{"formula": "Cs2GaReO6", "sg": "P-1, #2", "xc": "r2SCAN", "D_calc [g/cc]": 4.77, "E_compound − E_competing phases [meV per atom]": 56}
{"formula": "Sr2TiGeN4", "sg": "P4mm, #99", "xc": "r2SCAN", "D_calc [g/cc]": 5.12, "E_compound − E_competing phases [meV per atom]": 154, "atomisation energy per atom [eV/atom]": 4.93}
{"formula": "polar LiOsO3", "xc": "r2SCAN", "D_calc [g/cc]": 8.33, "E_compound − E_competing phases [meV per atom]": -35, "atomisation energy per atom [eV/atom]": 5.16}
{"formula": "CsSeO2F", "sg": "P21/m, #11", "xc": "r2SCAN+rVV10", "D_calc [g/cc]": 4.00, "E_compound − E_competing phases [meV per atom]": -10, "atomisation energy per atom [eV/atom]": 3.71}
{"formula": "Lu3IrSiTe2", "sg": "R3m, #160", "xc": "r2SCAN", "D_calc [g/cc]": 9.74, "E_compound − E_competing phases [meV per atom]": 17, "atomisation energy per atom [eV/atom]": 5.49, "N(EF) [per eV per atom]": 0.42}
{"formula": "KNa2Al3F12", "sg": "C2, #5", "xc": "r2SCAN", "D_calc [g/cc]": 2.59, "E_compound − E_competing phases [meV per atom]": 50, "atomisation energy per atom [eV/atom]": 4.93}
{"formula": "BaNi2Sb2", "sg": "I4/mmm, #139", "xc": "r2SCAN", "D_calc [g/cc]": 7.21, "E_compound − E_competing phases [meV per atom]": 20, "atomisation energy per atom [eV/atom]": 3.87, "N(EF) [per eV per atom]": 0.54}
{"formula": "SrNdBi6", "sg": "Fm-3m, #225", "xc": "r2SCAN+rVV10", "D_calc [g/cc]": 9.97, "E_compound − E_competing phases [meV per atom]": 60, "N(EF) [per eV per atom]": 0.49}
{"formula": "SrBrCl", "sg": "Pnma, #62", "xc": "r2SCAN+rVV10", "D_calc [g/cc]": 4.15, "E_compound − E_competing phases [meV per atom]": -27, "atomisation energy per atom [eV/atom]": 4.29}
{"formula": "CNBr", "sg": "Pmmn, #59", "xc": "r2SCAN+D4", "D_calc [g/cc]": 2.66, "E_compound − E_competing phases [meV per atom]": 525, "experiment": "density = 2.015 g/cm³ (293 K)"}
{"formula": "YMgIn", "sg": "P-62m, #189", "xc": "r2SCAN", "D_calc [g/cc]": 4.97, "E_compound − E_competing phases [meV per atom]": -84, "atomisation energy per atom [eV/atom]": 3.27, "N(EF) [per eV per atom]": 0.13}
{"formula": "AgAlGeTe4", "sg": "I-4", "xc": "r2SCAN+rVV10", "D_calc [g/cc]": 5.51, "E_compound − E_competing phases [meV per atom]": -6, "atomisation energy per atom [eV/atom]": 3.25}
{"formula": "TlVO2(SeO3)", "sg": "Pna21, #33", "xc": "r2SCAN", "D_calc [g/cc]": 5.61, "atomisation energy per atom [eV/atom]": 4.55, "experiment": "density = 5.616 g/cm³ (single crystal, calculated from X-ray cell, X-ray diffraction)"}
{"formula": "VGa3", "sg": "I4/mmm, #139", "xc": "PBE", "D_calc [g/cc]": 7.25, "E_compound − E_competing phases [meV per atom]": 53, "atomisation energy per atom [eV/atom]": 3.47, "N(EF) [per eV per atom]": 0.25}
{"formula": "CaPt2As2", "sg": "P4/nmm, #129", "xc": "r2SCAN", "D_calc [g/cc]": 10.00, "E_compound − E_competing phases [meV per atom]": 129, "atomisation energy per atom [eV/atom]": 4.62, "N(EF) [per eV per atom]": 0.52}
{"formula": "CrF3", "sg": "R-3c", "xc": "r2SCAN+U", "D_calc [g/cc]": 3.90, "E_compound − E_competing phases [meV per atom]": -220, "experiment": "density = 3.8 g/cm³ (288 to 298 K)"}
{"formula": "NaBa2Bi3", "sg": "I4mm", "xc": "r2SCAN+rVV10", "D_calc [g/cc]": 7.14, "E_compound − E_competing phases [meV per atom]": 125, "atomisation energy per atom [eV/atom]": 2.98, "N(EF) [per eV per atom]": 0.48}
{"formula": "CsNaTiO3", "sg": "Cmcm", "xc": "r2SCAN", "D_calc [g/cc]": 4.41, "E_compound − E_competing phases [meV per atom]": -4, "atomisation energy per atom [eV/atom]": 5.14}
{"formula": "La4Th", "sg": "R-3m, #166", "xc": "r2SCAN+rVV10", "D_calc [g/cc]": 7.57, "E_compound − E_competing phases [meV per atom]": 18, "atomisation energy per atom [eV/atom]": 4.64, "N(EF) [per eV per atom]": 1.62}
{"formula": "LiNbWO4", "sg": "Pmm2, #25", "xc": "r2SCAN+U", "D_calc [g/cc]": 7.43, "E_compound − E_competing phases [meV per atom]": 135}
{"formula": "Hg2Zn3(CN)4Cl2", "sg": "C222, #21", "xc": "r2SCAN+rVV10", "D_calc [g/cc]": 2.96, "E_compound − E_competing phases [meV per atom]": 345, "atomisation energy per atom [eV/atom]": 3.97}
{"formula": "K3Y(BO3)2", "sg": "Pnnm, #58", "xc": "r2SCAN", "D_calc [g/cc]": 3.05, "E_compound − E_competing phases [meV per atom]": -44, "atomisation energy per atom [eV/atom]": 5.71}
{"formula": "YAlSi", "sg": "P63/mmc", "xc": "r2SCAN", "D_calc [g/cc]": 3.97, "E_compound − E_competing phases [meV per atom]": 32, "atomisation energy per atom [eV/atom]": 4.76, "N(EF) [per eV per atom]": 0.17}
{"formula": "KAg2As", "sg": "P4/nmm, #129", "xc": "r2SCAN", "D_calc [g/cc]": 5.03, "E_compound − E_competing phases [meV per atom]": -6}